## Sr2PbSnO6 (space group P4/mmm)
DFT-PBEsol results
volumetric mass density: 6.941 g/cm3
average nearest-neighbor distance ⟨d_NN⟩: 2.218 angstrom
unit-cell edge length a: 4.147 angstrom
c-axis length: 8.307 angstrom
⟨d⟩ from the Pb site to its 6 NNs: 2.096 angstrom

## Heusler TiCo2Mn (space group Fm-3m)
DFT-PBEsol results
computed band gap: 0.00 eV

## SiGe (space group Cm)
DFT (LDA) results
enthalpy of formation: 0.01 eV atom⁻¹

## ordered Na0.5Li0.5Cl (space group P4/mmm)
TPSS results
bulk modulus: 27 GPa

## Au3Bi3In2Sn (space group P3m1)
revPBE+D3(BJ) results
electronic density of states near the Fermi level (within about 0.2 eV): 0.427 states/eV per atom

## Ge2In2STe4 (space group Cm), at 8 GPa
DFT-r2SCAN results
longest S bond length in the first coordination shell: 2.844 angstrom
relative change in volume ΔV/V_0: -18.04 %

## Zr10Al6O (space group P-31m), -2.4% biaxial strain in the (11-20) plane
DFT-PBE results
out-of-plane strain ε_⊥ for the (11-20) orientation: 1.822 %

## TiPbCSn (space group P3m1)
rev-vdW-DF2 results
magnetic moment: 0.17 μ_B/atom

## PbSnO2S (space group I4mm)
SevenNet-0 (machine-learned potential) results
enthalpy of formation: -0.86 eV atom⁻¹

## RbCaBr2I (space group Pmma), -1.2% uniaxial strain along [001]
DFT (LDA) results
electron effective mass m*: 0.33 m₀

## CsTlI2 (space group P4/mmm)
DFT-PBE results
bulk modulus: 13 GPa

## ordered Ta0.25Nb0.75Se2 (space group P2/m), +1.5% uniaxial strain along [100], other dimensions held
DFT (LDA) results
electronic density of states near the Fermi level (within about 0.4 eV): 0.626 states/eV per atom